First-principles data

SrAs2P [C2/m] / HSE06 / assured valence-band density of states effective mass at the HSE06 level 0.34 m_e